Computed values

amorphous In-Ga-Zn oxide (In:Ga:Zn = 1:2:1), O atom (bonded to 1 In and 2 Ga at 1.87 to 2.13 Å), defect-free, quenched sample 1 by HSE06 on r2SCAN geometries (remark: such values missed their lab check; a learned potential made the glass) -> C_Q(¹⁷O) 7.21 MHz
amorphous In-Ga-Zn oxide (In:Ga:Zn = 10:1:1), O atom (bonded to 2 In and 1 Zn; 3.17 Å from the defect) at interstitial H (charge -1; as H on metal; nearest metals In at 1.8 Å, In at 2.1 Å, Ga at 2.9 Å, In at 3.6 Å and In at 3.7 Å) by r2SCAN (remark: not checked against measurements; a learned potential made the glass; usually not the lowest form at this charge; without the cell's charged background, about 0.2 eV higher per unit of positive charge; with the core hole its sign may differ) -> initial-state O 1s core-level binding energy shift relative to the O average in the defect-free film -0.40 eV, initial-state ΔBE(O 1s) vs. the same atom without the defect -0.17 eV
Cu2O (space group Pn-3m), interstitial Na by r2SCAN -> Na–O nearest-neighbour bond length for charge +1 2.23 angstrom
exchange reaction MoCl4(g) + BH3(g) → MoHCl3(g) + BH2Cl(g) by PW6B95-D3(BJ)//ωB97X-D3(BJ) (remark: not checked against measurements) -> ΔrH(298 K) 8.1 kJ mol⁻¹
amorphous In-Ga-Zn-O (In:Ga:Zn = 2:2:1), Zn atom (bonded to 4 O at 1.92 to 2.01 Å), defect-free, quenched sample 7 by r2SCAN with semicore states (remark: such values missed their lab check; a learned potential made the glass; the sign means little, as η is near 1) -> ⁶⁷Zn NQCC (C_Q) -21.1 MHz
amorphous InGaZnO4 (cooled at 3 K/ps), O atom (neighbours Zn at 1.98 Å (which has 4 O), In at 2.13 Å (6 O), Ga at 2.18 Å (5 O), In at 2.20 Å (6 O)), defect-free, quenched sample 1 by LAK ΔSCF on r2SCAN geometries (remark: not checked against measurements; a learned potential made the glass) -> core-electron binding energy shift ΔCEBE of O 1s from the O mean in the defect-free film -0.33 eV
the gas-phase dissociative electron attachment e⁻ + InH3(NMe3) → InH2(NMe3)⁻ + H by CCSD(T)//ωB97X-D3(BJ) (remark: not checked against measurements) -> thermodynamic threshold (T = 0 K) 2.32 eV
monoclinic HfO2 (space group P21/c), interstitial Ta, charge 0, spin 1/2, about C1 symmetry, nucleus: Hf with 7 O at 2.03 to 2.26 Å, 5.19 Å from the atom with the most spin by HSE06 (remark: hardly checked against measurements for such a metal; the orbital term is left out, and may be large; the isotropic part lacks core polarization) -> ¹⁷⁷Hf HFC principal value Aii (lowest in magnitude) 10.4 MHz, intermediate-magnitude principal value of the ¹⁷⁷Hf hyperfine tensor 10.6 MHz, ¹⁷⁷Hf A-tensor eigenvalue of largest magnitude 11.9 MHz
gaseous AlCl2(dmp), name: dichloro(3-dimethylaminopropyl)aluminium by ωB97X-D3(BJ) -> θ(Cl–Al–Cl) 113 °, narrowest Cl–Al–N angle 104 °, largest Cl–Al–N bond angle 106 °
gaseous IrCl2(OH), name: dichloro(hydroxo)iridium by ωB97M-V//ωB97X-D3(BJ) (remark: not checked against measurements; a ground state's spin is unsure) -> ionisation energy (vertical) 9.33 eV, adiabatic ionization energy 9.24 eV, vertical EA 2.15 eV, adiabatic electron affinity Eea 3.06 eV
a 4-atom Au cluster on Ru(0001), unreacted with the surface by r2SCAN+rVV10 (remark: this method missed its lab check; a larger cell may hold a lower, longer shape; the program warned about an electronic state) -> energy of the heaped or upright form less the flat-lying form 0.75 eV
gaseous Zr(SH)4⁻, doublet, anion of: tetrakis(sulfanyl)zirconium by ωB97X-D3(BJ) -> min. Zr-S distance (centre to ligand) 2.481 angstrom, longest centre–ligand distance r_max(Zr–S) 2.502 angstrom, smallest angle between two Zr–S bonds at the same Zr atom 104 °, ∠(S–Zr–S)_max 111 °